Computed values

ordered NpAs₀.₂₅P₀.₇₅ (Im3̄m) by DFT-r2SCAN (remark: doubtful: the cell and its end members may not have kept one structure) -> energy of mixing from NpAs and NpP in the Pm-3m structure 9.748 meV/atom